## Nb5V3C3N5 [P3m1], substitutional Hf impurity at the Nb site (Hf_Nb) (site 1 of 5), 5% Hf substitution
LDA results
density of states within about 0.4 eV of the Fermi energy: 0.545 states/eV per atom

## La2ScAlO6 [R-3]
MACE-MPA-0 (machine-learned potential) results
Debye temperature from elastic constants: 490.7 K

## YGa2AlN4 [Pmm2]
SCAN0 results
onset of the high-absorption region (α ≥ 10/μm): 4.753 eV
optical reflectance for 589 nm light: 14.85 %
RI at 589 nm: 2.254
extinction coefficient k at 589 nm: 0.000
RI at 193 nm: 2.951
extinction coefficient k at 193 nm: 0.726

## PdTa2S4Se2 [C2/m]
r2SCAN+D3(BJ) results
volume per atom: 20.2 Å³/atom